Crystal & Symmetry & Functional & Energy of the lowest competing structure from a structure search relative to this crystal (both relaxed with an MLIP only) [meV per atom] \\
\hline
BeCo(SeO3)2 & #4 & a learned potential & -6 \\
Ag3Au5S4 & #166 & a learned potential & -61 \\
LiLuSiSe4 & #31 & a learned potential & -165 \\
CdI2-type CoO2 & - & a learned potential & -89 \\